First-principles data

When a C atom (bonded to 3 H and O; one of 4 alike) of intact adsorbed Ti(OMe)4 on NH2/NH-terminated β-Si3N4(0001) with 6.0 NH2 nm⁻² and 6.0 NH nm⁻² (adsorbed at a surface density of 0.67 × 10¹⁴ per cm²) is calculated with r2SCAN ΔSCF on r2SCAN+rVV10 geometries (remark: its lab check passed, but had no case like this), the BE(C 1s) relative to E_vac of the surface prior to adsorption (single-line experimental calibration) is 290.64 eV.